DFT results

## ZrSnO4 [Cmmm]
r2SCAN results
ρ: 6.06 g cm⁻³
energy of cohesion: 6.15 eV atom⁻¹

## RuPdAl2 [Fm-3m]
r2SCAN results
solar absorption efficiency of a flat surface: 45 %
−Re(ε)/Im(ε) at a wavelength of 633 nm: 0.15
reflectivity at 633 nm: 52 %
visible light transmittance of a film 10 nm thick: 35 %
reflectance contrast between polarisations at 633 nm: 0 points
ratio of the second-largest to the largest principal plasma energy: 1